Simulation summary

Crystal & Space group & Case & Method & Remark & Result \\
\hline
Nb2SC MAX phase & P6_3/mmc, #194 & neutral C-on-S antisite defect, 32-atom cell, μ_i = μ_i(pure element) & PW91 & doubtful: it includes the strain energy of another functional's geometry & defect formation energy 1.40 eV \\
LiAgTa2O6 & R3 & neutral O vacancy (4-fold site), 40-atom cell & HSE06 hybrid DFT & - & calculated widest gap near the Fermi level 1.610 eV; calculated gap between filled and empty levels 1.529 eV \\
Rb2HfI5Cl & I4mm, #107 & - & SevenNet-0 (machine-learned potential) & - & volume 44.2 Å³/atom \\
Ta2PdSe6 & C2/m, #12 & freestanding sheet, layer count 2 & rev-vdW-DF2 & - & density of states within about 0.2 eV of the Fermi level 0.152 states/eV per atom \\
diamond cubic Si & Fd-3m & neutral Si interstitial, 32-atom cell, from the pure elements & SevenNet-l3i5 (machine-learned potential) & - & defect formation energy 3.57 eV \\
Pb4O2SeTe & P2/m & - & MACE-MPA-0 (machine-learned potential) & - & highest zone-centre vibration of the computed cell 209.6 cm⁻¹ \\
Zr2S3Se & P3m1, #156 & neutral S vacancy (site 2 of 3), 24-atom host supercell & rSCAN & doubtful: the moment doesn't fit the electron count, so bands are partly filled on this k-mesh & net spin moment of the cell 1.766 μB; largest spin moment on one atom 0.240 μB \\
GaAlP2 (11-20) & R3m, #160 & t_film = 5.8 Å & DFT (PBE) & - & electron affinity 5.11 eV \\
InTe & - & freestanding sheet & HSE06@PBE & - & ionization energy 5.34 eV \\
CdPbO2 & P4mm, #99 & freestanding sheet, layer count 4 & rev-vdW-DF2 & doubtful & electron affinity 2.83 eV \\
LuAuSn & - & (110) film, about 7 Å thick, with Zn for the outermost Au & DFT-LDA & - & electron affinity 4.23 eV \\
CdZn5Te3Se3 & Cm & - & Stillinger-Weber (force field) & - & elastic Debye temperature 256.2 K \\
AgSbTe2 & R-3m, #166 & Mg atom occupying an Ag lattice site, site fraction 1/7 & r2SCAN meta-GGA & - & substitution energy -1.30 eV \\
In2Ga2S3Te & Cm, #8 & freestanding sheet, 1L nanosheet & PBE+D3(BJ) & - & ionization energy 5.41 eV \\
In3P2As & P3m1, #156 & neutral As vacancy, 24-atom cell, μ_i = μ_i(pure element) & PBEsol+D3 & doubtful: it includes the strain energy of another functional's geometry & defect formation energy 2.42 eV \\
Pt5Pd3 & P2/m, #10 & In atom occupying a Pd lattice site (next to 6 Pd and 6 Pt), 8.33% In substitution & DFT-LDA & doubtful & density of states within about 0.4 eV of the Fermi level 1.371 states/eV per atom \\
TiGeO4 & Cmmm, #65 & - & DFT (PBEsol) & - & energy of formation -2.45 eV/atom \\
Fe2PtNi9 & P-3m1 & - & DFT (PBE) & - & density of states within about 0.4 eV of the Fermi level 1.084 states/eV per atom; spin polarisation near the Fermi level -57.04 %; largest spin moment on one atom 2.930 μB \\
diamond-cubic Ge & Fd-3m & (111) surface, 10.0 Å film, hydrogen-capped & HSE03 & - & calculated smallest direct gap 0.853 eV \\
PtAuSn8 & - & (010) film, about 12 Å thick (on the ordered crystal's own axes) & DFT (PBE) & - & work function 4.02 eV \\
ThSbTe & P4/nmm & (100) surface, 6.6 Å film & r²SCAN+SOC & - & work function 3.67 eV \\
Fe3Cu3Al2 & R-3m, #166 & - & SevenNet-0 (machine-learned potential) & - & energy of formation -0.09 eV/atom \\
SnGe3 & Fmm2, #42 & Ga atom occupying a Sn lattice site, site fraction 1/8 & DFT (PBEsol) & - & substitution energy -0.03 eV \\
TaVRu2 (110) & P4/mmm, #123 & t_film = 8.3 Å & DFT (PBE) & - & work function 4.70 eV \\